Formula, Symmetry, System, Method, Remark, Result
CH2NH2(ads) → CH2(ads) + NH2(ads) on Ni2Al3(10-11) with Al termination, -, -, r2SCAN+rVV10//rev-vdW-DF2, not checked against measurements, reaction energy with each species adsorbed separately -1.14 eV
rutile (titanium dioxide), -, "F substituting for O next to Al substituting for Ti, charge -1, spin 1/2, about C1 symmetry, nucleus: Ti with 6 O at 1.88 to 2.06 Å, 2.89 Å from the atom with the most spin", DD-PBE0 on HSE06 geometries, "hardly checked against measurements for such a metal; the orbital term is left out, and may be large", A_dip(⁴⁷Ti) (A∥ = A_iso + 2A_dip) 1.55 MHz
reconstructed a-HfO2 surface with F, -, "recoil ejection of HfF4 from the surface, single trajectory, E_recoil = 11.81 eV, HfF4 with its bridging ligands kicked collectively along the outward normal, 2 Hf–O + 3 F–Hf bonds to the surface, Hf depth 1.90 Å below the top atom, cell area 1.19 nm², 0 K", r2SCAN molecular dynamics, "may be off, as the trajectory didn't conserve energy well; a learned potential made the glass", rise in potential energy 20.04 fs into the simulation 2.23 eV; rise in potential energy 38.04 fs into the simulation 3.98 eV; rise in potential energy 65.04 fs into the simulation 6.40 eV; rise in potential energy 100.95 fs into the simulation 7.71 eV; rise in potential energy 150.57 fs into the simulation 8.56 eV; rise in potential energy 220.09 fs into the simulation 8.85 eV
IGZO, No. 10, "Ir substituting for Ga, Ga and Zn ordered in rows, charge 0, spin 1, about Cs symmetry, nucleus: Ga with 5 O at 1.86 to 2.21 Å, 3.39 Å from the atom with the most spin, mean of 2 alike", r2SCAN on HSE06 geometries, the isotropic part lacks core polarization; in a test radical the isotropic part was over 25% off the all-electron value, A_iso(⁶⁹Ga) 62.0 MHz; Ga-69 dipolar hyperfine constant A_dip (A∥ = A_iso + 2A_dip) 2.74 MHz